Simulation summary

Cd2Fr2S3 in C2/m
functional: r2SCAN+rVV10
E_above_hull: 30 meV/atom
mass density: 5.74 g/cm³
DFT+SOC formation energy: -1.059 eV/atom

Cu2Y in Imma
functional: r2SCAN
Drude plasma energy ħΩ_p: 4.20 eV
r.m.s. Fermi speed: 4.42 ×10⁵ m/s
ρ0 × λ: 13.9 ×10⁻¹⁶ Ω m²
minimum plasma frequency: 3.66 eV
max. plasma freq.: 5.10 eV
ρ × λ (best axis): 10.3 ×10⁻¹⁶ Ω m²

Y2Se2S in C2/m
functional: r2SCAN+rVV10
number of electrons in occupied 4d states per Y atom: 1.8
number of electrons in occupied 4p states per Se atom: 4.7
occupied Se 4p band centre relative to the VBM: -1.85 eV
number of electrons in occupied 3p states per S atom: 4.7
occupied S 3p band centre relative to the VBM: -1.41 eV

Co3S4 in C2/m
functional: r2SCAN
mean Bader basin volume V_Bader of Co: 9.3 Å^3
mean Bader basin volume V_Bader of S: 18.5 Å^3

Ga2SrSiO6 in C2/c
functional: HSE06
theoretical Eg: 4.8 eV

Al3Pt12W in P4/mmm
functional: r2SCAN
V/N: 15 Å^3/atom

PuAg2KCl6 in R-3
functional: r2SCAN+U
nearest-neighbour bond length d(Ag–Cl): 2.69 Å
nearest-neighbour bond length d(Pu–Cl): 2.74 Å
nearest-neighbour bond length d(K–Cl): 3.10 Å

Co2BaB2 in I4/mmm
functional: r2SCAN
resistivity × MFP, worst axis: 33.9 ×10⁻¹⁶ Ω m²